First-principles data

- TeZn, Bi atom occupying a Te lattice site: DD-RSH-CAM r_min(Bi–Zn), charge state q = +1 2.69 Å, off-centre displacement of the Bi atom at charge +1 0.08 Å, r_min(Bi–Zn), charge state q = 0 2.63 Å, off-centre displacement of the Bi atom at charge 0 0.07 Å